DFT results

Task: estimate the r2SCAN result for a neutral Sn-on-Se antisite defect (site 4 of 6) in a sheet of SnTiSSe<sub>3</sub> (36-atom cell) (remark: doubtful).
Answer: work function 5.31 eV

Q: What does v2-sregTM give for a (10-11)-cut slab of zirconium diboride (about 13 Å thick, with Hf for the outermost Zr)?
A: The work function is 4.39 eV.

Q: What does SCAN+rVV10 give for a (0 0 1) slab of NbK<sub>2</sub>Cl<sub>2</sub>Br<sub>4</sub> (space group C2/m) (11.8 Å film)?
A: The work function is 4.25 eV.

Q: What does r2SCAN give for the (110) surface of Fe4PdNi5 (space group Pmmm) (8.2 Å film)?
A: The work function is 4.89 eV.

Task: estimate the r2SCAN+SOC result for the (110) surface of Mg4YPt5 (space group P4/mmm) (9.4 Å film).
Answer: work function 4.06 eV

Task: estimate the PBEsol result for a (1 1 0) slab of GaPtGe (space group F-43m) (4.2 Å film) (remark: doubtful).
Answer: work function 4.67 eV

Task: estimate the r2SCAN+D3(BJ) result for a (10-11) slab of Ga<sub>3</sub>Ba (space group P6<sub>3</sub>/mmc) (10.9 Å film).
Answer: work function 3.52 eV

Q: What does HSE06 give for a (0 0 1) slab of PdZrGe (space group Pnma) (3.8 Å film)?
A: The work function is 3.34 eV.

Q: What does PBEsol give for a (1 0 0) slab of SnAg<sub>5</sub> (space group Cmmm) (8.4 Å film)?
A: The work function is 4.36 eV.

Q: What does r2SCAN+SOC give for a (10-11) slab of Cd<sub>2</sub>Th (space group P6/mmm) (13.3 Å film)?
A: The work function is 3.61 eV.

Task: estimate the HSE06 result for a (11-20) slab of MoNbCr<sub>2</sub>N<sub>4</sub> (space group P3m1) (4.2 Å film).
Answer: work function 3.81 eV

Task: estimate the r2SCAN result for a (1 0 0) slab of PdMnP (space group P4/nmm) (7.3 Å film).
Answer: work function 4.46 eV

Task: estimate the PBEsol result for the (110) surface of LiMgPdSn (space group F-43m) (9.1 Å film).
Answer: work function 3.67 eV

Q: What does rVV10 give for a (10-10)-cut slab of Zn<sub>3</sub>AuPt<sub>2</sub>Y<sub>3</sub> (about 13 Å thick)?
A: The work function is 3.69 eV.

Q: What does HSE06 give for the (010) surface of FePd6Au5 (space group Cmmm) (17.9 Å film)?
A: The work function is 5.18 eV.

Q: What does LDA give for a (1 0 0) slab of chromium diphosphide (space group C2/m) (10.6 Å film)?
A: The work function is 4.87 eV.

Q: What does PBEsol give for a (100) film of TiAu (about 14 Å thick, with Pt for the outermost Au)?
A: The work function is 4.38 eV.

Q: What does HISS give for a (0 0 1) slab of AuBa<sub>2</sub>Se (space group Cmcm) (11.8 Å film)?
A: The work function is 2.25 eV.

Q: What does PBEsol give for a (1 0 0) slab of Cu<sub>4</sub>Pt<sub>3</sub> (space group I4/mmm) (5.5 Å film)?
A: The work function is 5.53 eV.

Q: What does optB88-vdW give for a (010)-cut slab of Ga<sub>2</sub>PtCa (about 10 Å thick, with Ba for the outermost Ca)?
A: The work function is 2.01 eV.

Task: estimate the HISS result for a (100) film of YMnSiN (about 7 Å thick (on the ordered crystal's own axes), with Co for the outermost Mn) (remark: doubtful: this k-mesh is coarse for a metal).
Answer: work function 3.30 eV

Task: estimate the PBEsol result for a (11-20) slab of Bi<sub>2</sub>AlGa (space group R3m) (6.7 Å film) (remark: doubtful).
Answer: work function 4.51 eV

Task: estimate the BEEF-vdW result for a (0 0 1) slab of Al<sub>7</sub>Ag<sub>4</sub> (space group C2/m) (13.1 Å film).
Answer: work function 4.47 eV

Task: estimate the PBEsol result for a (0 0 1) slab of iron(II) niobate (space group C2/m) (17.9 Å film).
Answer: work function 3.43 eV

Task: estimate the PBEsol result for a freestanding sheet of Sn<sub>2</sub>TaHf<sub>2</sub>Se<sub>10</sub> (space group C2/m) (1 layer).
Answer: work function 5.44 eV

Q: What does r2SCAN give for the (110) surface of TiRhCu (space group I4mm) (6.7 Å film)?
A: The work function is 4.53 eV.

Q: What does HISS give for a (1 1 0) slab of CdBa<sub>2</sub> (space group I4/mmm) (14.8 Å film)?
A: The work function is 2.53 eV.

Q: What does HSE06 give for a (1 0 0) slab of Rh<sub>9</sub>Sc<sub>2</sub>La (space group C2/m) (8.4 Å film)?
A: The work function is 4.22 eV.

Q: What does HSE06 give for the (110) surface of MgHfZrZn (space group P4mm) (10.9 Å film)?
A: The work function is 3.81 eV.

Q: What does PBEsol give for a (001)-cut slab of Co<sub>4</sub>Fe<sub>3</sub> (about 10 Å thick ({100} on the underlying cubic axes), with Pd for the outermost Co)?
A: The work function is 4.96 eV.

Q: What does LDA give for the (10-10) surface of InGaO2 (space group R-3m) (3.5 Å film)?
A: The work function is 5.33 eV.

Q: What does r2SCAN give for a (11-20) slab of SnAg<sub>2</sub>La (space group P6<sub>3</sub>/mmc) (11.9 Å film)?
A: The work function is 3.71 eV.